{"formula": "CrCo5Al6", "sg": "Cmmm", "xc": "r²SCAN", "average Cr Bader charge [e]": -0.41, "average Co Bader charge [e]": -2.12, "average Al Bader charge [e]": 1.84}
{"formula": "La2RuGe3", "sg": "Fmmm", "xc": "r²SCAN", "average La Bader charge [e]": 1.53, "average Ru Bader charge [e]": -0.97, "average Ge Bader charge [e]": -0.69}
{"formula": "C26H18Mn4N20O10", "sg": "P-1", "xc": "r²SCAN+rVV10", "average Mn Bader charge [e]": 1.61, "average C Bader charge [e]": 0.36, "average O Bader charge [e]": -1.27, "average N Bader charge [e]": -0.37, "average H Bader charge [e]": 0.24}
{"formula": "Ti2SeS3", "sg": "R-3m", "xc": "r²SCAN+rVV10", "average Ti Bader charge [e]": 1.82, "average Se Bader charge [e]": -0.79, "average S Bader charge [e]": -0.95}